Calculated properties

the silyl-transfer reaction MoO2Cl2 + SiH4 → MoO2(SiH3)Cl + HCl in the gas phase was studied in transition-state theory with Eckart tunneling on CCSD(T)//ωB97X-D3(BJ) (remark: not checked against measurements; its basis overbinds saddles with such heavy atoms, so the barrier is probably too low), where its log10 of the rate constant in cm³ molecule⁻¹ s⁻¹ (100 °C, high-pressure limit) equals -35.8, its log10 of the rate constant in cm³ molecule⁻¹ s⁻¹ (200 °C, high-pressure limit) equals -30.9, its log10 of the rate constant in cm³ molecule⁻¹ s⁻¹ (300 °C, high-pressure limit) equals -27.6 and its log10 of the rate constant in cm³ molecule⁻¹ s⁻¹ (400 °C, high-pressure limit) equals -25.3. the aqueous equilibrium [Ge(OH)4] + Cl⁻ + H⁺ ⇌ [GeCl(OH)3] + H2O was studied in r²SCAN-D4/SMD//B3LYP-D4 with 12 explicit outer waters (remark: not checked against measurements, and ωB97M-V/SMD's mean absolute error on binding constants is 1.8 log units), where its log10 of the equilibrium constant at 25 °C equals -4.1. Within r²SCAN+rVV10, the band of the symmetric N-H stretch of NH2 bonded to Si (one mode per cell) at the reacting site after the step NH3(g) → NH2* + H* (at two bonded surface atoms (bare Si and bare Si)) on Si(110) covered with hydrogen except at the reacting site (computational cell 1.3 nm² in area) (remark: the product may have lower forms) is found to have a harmonic wavenumber of 3501 cm-1, an anharmonic wavenumber (Morse estimate) of 3342 cm-1 and a harmonic wavenumber with D in place of H of 2530 cm-1. Interstitial Ge (Ge_i) in zinc blende Si0.5Ge0.5 (space group F-43m) (an ordered alloy, charge +1, spin 1/2, about Cs symmetry, nucleus: Si with 4 Ge at 2.40 to 2.41 Å, 4.62 Å from the atom with the most spin) was studied in r²SCAN on HSE06 geometries (remark: this charge is never the stable one), where its net spin on the atom (in its Voronoi cell) equals 0.036 electrons. Within r²SCAN+rVV10, a free-standing (111) film of 5 cation layers cut from monoclinic (P21/c) Hf0.5Zr0.5O2 (Hf and Zr in alternate planes, with 4 × (O replaced by NH) on each face per 49 Å² cell) (remark: not checked against measurements; sensitive to the arrangement of H) is found to have a mean bond length in cation layer 1 (counted from the face with the higher vacuum level) of 2.142 Å, a mean bond length in cation layer 2 (counted from the face with the higher vacuum level) of 2.136 Å, a mean bond length in cation layer 3 (counted from the face with the higher vacuum level) of 2.133 Å, a mean bond length in cation layer 4 (counted from the face with the higher vacuum level) of 2.135 Å and a mean bond length in cation layer 5 (counted from the face with the higher vacuum level) of 2.144 Å. Within r²SCAN+rVV10, a single Ru adatom on bare tetragonal W2N(001), of the β-Mo2N type (remark: this method missed its lab check on barriers; the adatom is metastable, as it's lower once it enters or rearranges the surface; it may sink or react before it hops; the slab's magnetism may be an artefact; the surface is metastable, as it has a lower form) is found to have a hopping diffusion barrier in the easiest direction of 1.074 eV. Within CCSD(T)//ωB97X-D3(BJ), gaseous PdF4 (name: palladium tetrafluoride) (remark: not checked against measurements) is found to have a vertical ionization energy of 13.67 eV, a vertical electron affinity of 5.84 eV and an adiabatic electron affinity of 6.30 eV. An O atom (bonded to 2 In and 1 Ga; to 3 In and 1 Ga without the defect; 2.34 Å from the defect) at an O vacancy (charge +2; the missing O was bonded to 2 In, 1 Ga and 1 Zn; nearest metals Ga at 2.1 Å, In at 2.4 Å, In at 2.5 Å, Zn at 2.7 Å and In at 3.0 Å) in In-Ga-Zn oxide (amorphous, 4:2:3 metal atomic ratio) was studied in r2SCAN meta-GGA (remark: such values missed their lab check; a learned potential made the glass), where its quadrupole coupling C_Q of ¹⁷O equals 3.58 MHz and its field-gradient asymmetry η equals 0.62. the first transition state in the aqueous cleavage of the In-O bond of In(OH)2(H2O)-OGa(OH)2(H2O) (a cluster model of an oxide of In, Ga, Zn or Sn, such as IGZO or ITO) by H3PO4 (3 further explicit waters, etchant at 1 mol/L, a path on which the metal first binds the new group; at this point: In-O forms) was studied in B3LYP-D4/C-PCM, where its In-O distance (bond to the leaving group) equals 2.164 Å, its magnitude of the imaginary frequency equals 58 cm-1, its In-O distance (forming bond) equals 3.048 Å and its angle between the forming bond and the bond to the leaving group equals 84 degrees. gaseous Co(dmap)3 (dmap: 1-dimethylamino-2-propoxo) was studied in ωB97M-V//PBE0-D3(BJ) (remark: a ground state's spin is unsure), where its ground-state spin multiplicity equals 3. Within rev-vdW-DF2//r²SCAN+rVV10, MeOH adsorbed on β-Si3N4(0001) with 6.0 NH2 and 6.0 NH per nm² (adsorbed without dissociation, 0.67/nm²) (remark: not checked against measurements) is found to have an adsorption energy (negative if bound) of -0.49 eV. Co(CO)3* on CoSi2(111) (Si-terminated) with 2.7 O per nm² pre-adsorbed (slab area 1.12 × 10⁻¹⁴ cm² per cell) was studied in RPBE//rev-vdW-DF2 (remark: the same calculation in rev-vdW-DF2 missed its lab check on clean surfaces; the surface itself rearranges), where its formation energy (against Co(s), CH4(g), H2O(g) and H2(g)) equals 5.17 eV. Within DLPNO-CCSD(T)/CBS//B3LYP-D4 plus ωB97M-V/SMD solvation, the process Br2 + SiH2(SiH3)2 → HBr + SiHBr(SiH3)2 in the aqueous phase (undissociated species, c = 1 mol/L, pure H2O as implicit solvent only) (remark: checked against only a few measurements) is found to have a Gibbs energy of reaction at 25 °C of -187.4 kJ/mol. Within HSE06 ΔSCF, a Si atom (bonded to 3 O at 1.62 to 1.67 Å and 1 Si at 2.51 Å; 1.4 Å from the defect's centre; 2.4 Å into the amorphous SiO2 from the Si/SiO2 interface at the channel's upper face) at an O vacancy (charge 0; 2.2 Å into the amorphous SiO2 from the Si/SiO2 interface at the channel's upper face) in a stack of HfO2/SiO2 on Si(001) (remark: atoms' shifts narrowly missed their lab check; one small model of the interface; the frozen core made Si's shifts 12% too large in test molecules; includes this model's interface dipole) is found to have a core-level Si 2p binding-energy shift (relative to the mean line inside the Si without the defect) of 3.18 eV. Within RPBE ΔSCF on r²SCAN+rVV10 geometries, a surface Ni atom (bonded to 6 Al and 4 Ni, and to B of the adsorbate; 0.2 Å below the adsorbate-free surface's top heavy atom) beside intact adsorbed BH3 on bare NiAl(110) (coverage 1.08 per nm²) (remark: its lab check passed, but had no case like this) is found to have a core-level Ni 2p3/2 binding energy (from the Fermi level, calibrated to one measured line) of 852.77 eV and a core-level Ni 2p3/2 binding-energy shift (relative to the substrate's own line) of -0.10 eV. antipolar orthorhombic (Pbca) HfO2 with Sr on 3.12% of the cation sites and compensating vacancies on 1.56% of the O sites (clamped to the polar phase's (001) plane at -2% biaxial strain, in its own lowest orientation, one quasi-random Hf31SrO63 cell) was studied in HSE06 on r²SCAN+rVV10 geometries (remark: not checked against measurements), where its calculated band gap (counting any defect levels) equals 5.88 eV. Within PBEsol on r²SCAN+rVV10 geometries, a shorted capacitor of tetragonal (P4mm) BaTiO3 (001) between SrO-ended SrRuO3(001) electrodes (17 cation planes thick, ending in TiO2, at -2.2% biaxial strain, cubic perovskite SrRuO3 strained to fit the film, abrupt single-domain model) (remark: the same calculation in HSE06 missed its lab check; sensitive to spin; a band edge is near the Fermi level in r2SCAN+rVV10, so carriers may spill into the film) is found to have an electron barrier (interface that the polarization points away from) of 1.06 eV, an electron barrier (interface that the polarization points toward) of -0.08 eV, a hole barrier (interface that the polarization points away from) of 0.79 eV and a hole barrier (interface that the polarization points toward) of 1.93 eV. the [SiO2(C6H4NO2)(OH)]²⁻ anion in water (distorted tetrahedral, singlet, ligand bound by 1 ring N; ligand, in any protonation state: picolinate) was studied in ωB97M-V/SMD//B3LYP-D4 with no outer waters, where its intrinsic atomic orbital charge on Si equals 1.76 e, its intrinsic atomic orbital charge on the picolinate ligand equals -0.66 e, its mean intrinsic atomic orbital charge per oxo ligand equals -1.25 e, its intrinsic atomic orbital charge on the hydroxide ligand equals -0.59 e and its intrinsic atomic orbital charge on the most positive H equals 0.381 e. An O atom (bonded to 2 Ga and 1 Zn at 1.84 to 1.99 Å) in amorphous In-Ga-Zn oxide (In:Ga:Zn = 1:3:2) (defect-free, quenched sample 7) was studied in HSE06 on r²SCAN geometries (remark: such values missed their lab check; a learned potential made the glass), where its quadrupole coupling C_Q of ¹⁷O equals 5.68 MHz. The reaction [C4H9S]* + Hf(MeCp)2Me(OMe) → Me* + [C4H9S]Hf(MeCp)2(OMe) (Hf(MeCp)2Me(OMe) = methoxo(methyl)bis(methylcyclopentadienyl)hafnium) at a full inhibitor layer of butanethiol (bound by BuSH + OH* → C4H9S* + H2O; 3.3 per nm²) on a-HfO2 (6.7 OH/nm²) (1.19 nm² of surface per supercell) was studied in optB88-vdW//r²SCAN+rVV10 (remark: not checked against measurements; one patch of a glass that a learned potential made), where its transition-state energy (relative to the separated reactants) equals 0.37 eV, its activation barrier (from the adsorbed state) equals 1.70 eV, its reaction energy (from the separated reactants to the adsorbed products) equals -0.01 eV and its reaction energy (from the separated reactants to the separated products) equals 0.79 eV. the wet-etch step in which NH3 in water breaks the Ge-O bond of Ge(OH)3-OSiH3 (cluster model of the oxide formed on SiGe) (explicit solvation by 3 further H2O, 1 mol dm⁻³ etchant, by an associative mechanism) was studied in ωB97M-V/C-PCM//B3LYP-D4 (remark: this method missed its lab check), where its Gibbs energy of the third intermediate relative to the separated reactants (adduct, 25 °C) equals 50.1 kJ/mol and its Gibbs energy of the product complex relative to the separated reactants (25 °C) equals 24.0 kJ/mol. Within r2SCAN meta-GGA, an O atom (bonded to 1 In and 3 Zn at 1.93 to 2.19 Å) in In-Ga-Zn oxide (amorphous, 1:3:6 metal atomic ratio) (undefected host, quenched structure no. 4) (remark: such values missed their lab check; a learned potential made the glass) is found to have a quadrupole coupling C_Q of ¹⁷O of -1.81 MHz and a field-gradient asymmetry η of 0.79. the gas-phase reaction V(OiPr)4 → V(OH)(OiPr)3 + propene was studied in r²SCAN-D4//PBE0-D3(BJ) (remark: not checked against measurements), where its reaction enthalpy at 298 K equals 77.6 kJ/mol. A surface O atom (bonded to 4 In; 2.2 Å below the surface's top heavy atom; one of 3 alike) of fluorinated bixbyite In2O3(111) with a bridging fluorine density of 3.4 × 10¹⁴ cm⁻² was studied in r²SCAN+rVV10, where its shortest bond length O-In equals 2.07 Å and its longest bond length O-In equals 2.34 Å.